Calculated properties

ErPdIn intermetallic (P-62m) / DFT-r2SCAN / density of states at the Fermi level 0.71 per eV per atom
Nb4FeGe3 (niobium iron germanide) (I4/mcm) / DFT-r2SCAN / density of states at the Fermi level 0.45 per eV per atom
Ti3Mo2Pt intermetallic (Cmmm) / DFT-r2SCAN / density of states at the Fermi level 0.74 per eV per atom
Ta2WCr intermetallic (P4/mmm) / DFT-r2SCAN / density of states at the Fermi level 0.78 per eV per atom
Ag3F4 (silver fluoride) (P63/m) / DFT-r2SCAN / density of states at the Fermi level 0.31 per eV per atom
Pt5AlSn intermetallic (P4/mmm) / DFT-r2SCAN / density of states at the Fermi level 0.43 per eV per atom
La10Ga3Bi3 intermetallic (P-62m) / DFT-r2SCAN / density of states at the Fermi level 0.89 per eV per atom
Rh2Ga2Ge (rhodium gallium germanide) (P-3m1) / DFT-r2SCAN / density of states at the Fermi level 0.45 per eV per atom
SrLaCu2Si2 (strontium lanthanum copper silicide) (P-3m1) / DFT-r2SCAN / density of states at the Fermi level 0.30 per eV per atom
Ru2Si (ruthenium silicide) (Pnma) / DFT-r2SCAN / density of states at the Fermi level 0.73 per eV per atom
UCu2Ge2 (uranium copper germanide) (I4/mmm) / DFT-r2SCAN / density of states at the Fermi level 0.37 per eV per atom
Ba2YSe3 (barium yttrium selenide) (P-3m1) / r2SCAN+rVV10 / density of states at the Fermi level 0.27 per eV per atom